Computed values

Within r2SCAN+rVV10, the reaction InCl3(PEt3)* + 3 H* (on O) → In vacancy holding 3 H + InCl3(PEt3)(g) at a top In atom (originally bonded to 5 O) on bare (111) facet of bixbyite-structured In$_2$O$_3$ (surface area of 1.78 nm² per cell) (remark: not checked against measurements; a state may be metastable; the last uptake includes an O atom's return to its site) is found to have a desorption energy of the etch product of 2.93 eV.